Sc2GaAlO6 (R3) by MACE-MPA-0 (machine-learned potential) → shear modulus (VRH average) 84.43 GPa, E_VRH 220.1 GPa, single-crystal elastic constant C11 322.0 GPa, single-crystal elastic constant C12 149.7 GPa, single-crystal elastic constant C13 110.4 GPa, single-crystal elastic constant C33 300.6 GPa
InAlP2 (P-4m2), on the lattice of GaAlP2 by r²SCAN → shear modulus (VRH average) 38.26 GPa, E_VRH 104.3 GPa, single-crystal elastic constant C11 190.9 GPa, single-crystal elastic constant C12 81.10 GPa, single-crystal elastic constant C13 110.1 GPa
Ag5Cl3I2 (Immm) by PBEsol → shear modulus (VRH average) 9.94 GPa, E_VRH 28.02 GPa, Poisson's ratio νH in the Hill approximation 0.410, longitudinal sound speed in the polycrystalline material 3.154 km s⁻¹, shear sound speed (polycrystalline) 1.233 km s⁻¹
rock-salt InN (Fm-3m) by BLYP → shear modulus (VRH average) 82.54 GPa, E_VRH 203.0 GPa, single-crystal elastic constant C11 203.7 GPa, single-crystal elastic constant C12 85.81 GPa, single-crystal elastic constant C44 103.4 GPa, Poisson's ratio νH in the Hill approximation 0.230
TaNb2AsO10 (Pm) by PET-OMat-S (machine-learned potential) → shear modulus (VRH average) 19.44 GPa, E_VRH 45.53 GPa, Poisson's ratio νH in the Hill approximation 0.171, longitudinal sound speed in the polycrystalline material 3.370 km s⁻¹, shear sound speed (polycrystalline) 2.123 km s⁻¹, elastic-constant Debye temperature TD 273.0 K
Y4Pd4SiBi (P4/m) by PET-OMAD-S (machine-learned potential) → shear modulus (VRH average) 29.29 GPa, E_VRH 79.39 GPa, single-crystal elastic constant C11 126.4 GPa, single-crystal elastic constant C12 69.93 GPa, single-crystal elastic constant C13 79.66 GPa, single-crystal elastic constant C33 111.7 GPa
TaNbP2 (P4/mmm) by PET-OMAD-S (machine-learned potential) → shear modulus (VRH average) 56.05 GPa, E_VRH 153.0 GPa, single-crystal elastic constant C11 259.9 GPa, single-crystal elastic constant C12 207.6 GPa, single-crystal elastic constant C13 95.24 GPa, single-crystal elastic constant C33 380.8 GPa
β1-trinickel silicide by MACE-MPA-0 (machine-learned potential) → shear modulus (VRH average) 96.77 GPa, E_VRH 251.7 GPa, single-crystal elastic constant C11 292.1 GPa, single-crystal elastic constant C12 169.1 GPa, single-crystal elastic constant C44 131.2 GPa, Poisson's ratio νH in the Hill approximation 0.300 [measured: Young's modulus = 139.3 GPa]